First-principles data

formula & theory & remark & result \\
\hline
Ta$_2$N(0001) [P-31m]/Rb$_2$PtC$_2$(11-20) [P-3m1] & r2SCAN+rVV10 & this method failed a lab check: work of separation & work of separation 1.73 J/m2 \\
β-In$_{0.25}$Ga$_{1.75}$O$_3$/β-Al$_{1.5}$Ga$_{0.5}$O$_3$ heterostructure, strained to β-Al$_{0.5}$Ga$_{1.5}$O$_3$ (010) & a dielectric-dependent hybrid+SOC & - & conduction band step from β-In$_{0.25}$Ga$_{1.75}$O$_3$ to β-Al$_{1.5}$Ga$_{0.5}$O$_3$ 1.77 eV; computed E$_g$(β-In$_{0.25}$Ga$_{1.75}$O$_3$) 4.89 eV; computed E$_g$(β-Al$_{1.5}$Ga$_{0.5}$O$_3$) 6.78 eV \\
Zn$_{0.1875}$Cd$_{0.8125}$Se/Cd$_{0.5}$Mg$_{0.5}$S$_{0.625}$Se$_{0.375}$ heterostructure, strained to Zn$_{0.125}$Cd$_{0.875}$Se (001) & HSE06+SOC & - & conduction band step from Zn$_{0.1875}$Cd$_{0.8125}$Se to Cd$_{0.5}$Mg$_{0.5}$S$_{0.625}$Se$_{0.375}$ 0.566 eV; valence band step from Cd$_{0.5}$Mg$_{0.5}$S$_{0.625}$Se$_{0.375}$ to Zn$_{0.1875}$Cd$_{0.8125}$Se 0.536 eV; computed E$_g$(Zn$_{0.1875}$Cd$_{0.8125}$Se) 1.48 eV; computed E$_g$(Cd$_{0.5}$Mg$_{0.5}$S$_{0.625}$Se$_{0.375}$) 2.58 eV \\
Ba$_3$MgNb$_2$O$_9$(0001) [P-3m1]/ZnO(11-20) [P6$_3$mc] & r2SCAN+rVV10 & - & work of separation 1.31 J/m2; minimum distance across the interface d$_{min}$ 1.98 Å; potential step due to the interface dipole -2.42 eV \\